Computed values

## trigonal Mg3Zn5O8 (magnesium zinc oxide) [P3m1]
PBE results
mean electron mass: 0.25 electron masses

## fluorite HfO2
LDA results
mean electron mass: 0.79 electron masses

## In3Ga2Al2P7 [R3m], -1.2% biaxial strain in the (10-10) plane
LDA results
mean electron mass: 0.14 electron masses

## BaPbZr2O6 [Pmm2], +0.5% uniaxial strain along [001]
PBEsol results
mean electron mass: 0.61 electron masses

## hexagonal Mg2ZnO3 (magnesium zinc oxide) [P-6m2], -0.5% biaxial strain in the (0001) plane
LDA results
mean electron mass: 0.29 electron masses

## monoclinic InGaAl2P4 (indium gallium aluminum phosphide) [Pm]
r2SCAN results
mean electron mass: 0.28 electron masses

## Mo2S2SeTe [P3m1], +0.5% biaxial strain in the (0001) plane
rVV10 results
remark: doubtful: the gap is so narrow that the bands may be inverted
mean electron mass: 0.74 electron masses

## tetragonal GaInAl2N4 (gallium indium aluminum nitride) [P4/mmm]
revPBE results
mean electron mass: 0.27 electron masses